Simulation summary

Calculations on cubic Sr₂OsGaO₆ in Fm3̄m with r²SCAN+D3(BJ) (remark: not the ground state) yield a maximum local spin moment of 1.353 μB. With SevenNet-l3i5 (machine-learned potential), we obtain for a 2D sheet of Sb₂STe₂ (biaxially strained in plane by +2.25%) (remark: without LO-TO splitting) an ω_max(Γ) of 228 cm^-1. Calculations on orthorhombic GeSi₂O₆ in C222 with PBE0@PBE yield a calculated energy band gap of 7.18 eV. With DFT (r2SCAN), we obtain for orthorhombic ordered GaHf₀.₅Zr₀.₅P₂F in Imm2 (at 8 GPa) a mean atomic volume of 15.7 Å³/atom. With SevenNet-l3i5 (machine-learned potential), we obtain for Na3AsS4 in P-43m a compression modulus of 5 GPa. With DFT (r2SCAN), we obtain for cubic ReFe₂Si in Fm3̄m (remark: doubtful: it includes the strain energy of another functional's geometry) an enthalpy of formation of 0.11 eV/atom. With DFT-PBEsol, we obtain for orthorhombic CoCuSi₂ in Pmc2₁ (ε_biax = +1.5% in the (001) plane) a DOS within ~0.2 eV of E_F of 0.319 states/eV per atom and an average in-plane stress (tensile positive) of 3.196 GPa. Calculations on laffittite (AgHgAsS₃) with PBE+D3 yield an orientationally averaged effective hole mass (harmonic average) of 1.132 m0. Calculations on tetragonal Ca₃MgO₄ in P4/mmm with DFT-PBE (remark: doubtful: it includes the strain energy of another functional's geometry) yield an enthalpy of formation of -2.78 eV/atom. With DFT-PBEsol, we obtain for a 2D sheet of PbO (lead(II) oxide) (biaxially strained in plane by +0.5%) a frequency of the lowest Γ-point optical mode (negative values denote imaginary frequencies) of 79.14 cm^-1. With DFT-PBEsol, we obtain for tetragonal ordered Hf₀.₅Ti₀.₅O₂ in I4̄m2 (ε_biax = +1.2% in the (001) plane) an effective mass of electrons of 0.74 m0. Calculations on tetragonal W (tungsten) in I4/mmm with DFT-PBE yield a DOS within ~0.4 eV of E_F of 0.727 states/eV per atom and a maximum zone-centre vibrational frequency of the computational cell of 219.5 cm^-1. Calculations on Ba2HfReO6 in P4/mmm (+3.38% shear strain between [110] and [001]) with DFT-PBE yield a DOS within ~0.2 eV of E_F of 0.269 states/eV per atom, a strain energy per atom of 3.953 meV atom⁻¹ and a τ_shear of 2.726 GPa. Calculations on rock-salt strontium sulfide (+2% strain applied along the [001] axis) with DFT-PBEsol yield an orientationally averaged effective hole mass (harmonic average) of 0.504 m0, a strain energy per atom of 3.517 meV atom⁻¹ and an axial stress under uniaxial loading (tensile positive) of 2.050 GPa. Calculations on tetragonal Li₂CaI₄ in P4̄2m with PET-OMAD-S (machine-learned potential) yield a G_VRH of 2.60 GPa, an aggregate Young's modulus Y (VRH) of 7.15 GPa, an elastic stiffness c11 of 11.86 GPa, an elastic stiffness c12 of 8.91 GPa, an elastic stiffness c13 of 8.31 GPa and an elastic stiffness c33 of 12.39 GPa. Calculations on orthorhombic TlGaSTe in Fmmm with optB88-vdW yield a DOS within ~0.2 eV of E_F of 0.241 states/eV per atom. With MACE-MPA-0 (machine-learned potential), we obtain for trigonal ReRu₄Ir₃ in P3m1 ((112̄0) biaxial strain, ε_∥ = -3%, ε_⊥ = 0) a strain energy per atom of 77.98 meV atom⁻¹ and an average in-plane stress (tensile positive) of -32.29 GPa. Calculations on trigonal Ga₂InB₃N₆ in P3m1 with GW (G0W0@PBEsol) yield a calculated minimum direct band gap of 1.402 eV. Calculations on orthorhombic WTiV₂Si₄ in Pmm2 (ε_biax = -2.25% in the (100) plane) with MACE-MPA-0 (machine-learned potential) yield a mean atomic volume of 13.7 Å³/atom. Calculations on tetragonal ordered GeS₀.₅Se₀.₂₅Te₀.₂₅ in I4̄m2 (at 2 GPa) with MACE-MPA-0 (machine-learned potential) yield a mean atomic volume of 21.9 Å³/atom. With PET-OMat-S (machine-learned potential), we obtain for rhombohedral CoNi₂Pd₂ in R3m a mean atomic volume of 12.8 Å³/atom. Calculations on trigonal InGaAlP₃ in P3m1 with DFT-PBEsol yield an elastic stiffness c13 of 42.25 GPa, an elastic stiffness c33 of 156.7 GPa and an elastic stiffness c44 of 36.83 GPa. Calculations on rock-salt barium sulfide in Fm3̄m (at 2 GPa) with PBE+SOC yield a calculated minimum direct band gap of 2.166 eV. Measurements on BaS (NaCl type, Fm-3m) at ambient pressure find a smallest direct gap of 3.94 eV (single crystal, 2 K, direct gap at X point). Calculations on tetragonal Hf₃VCN₃ in I4mm with DFT-PBE (remark: doubtful) yield a mean atomic volume of 11.3 Å³/atom.